Formula & Symmetry & Theory & Electron effective mass [m_e] \\
\hline
MgSn3Zn2O6 & Cmm2 & r2SCAN+D3(BJ) & 0.60 \\
ordered Zn0.375Hg0.625S & No. 6 & mBJ & 0.18 \\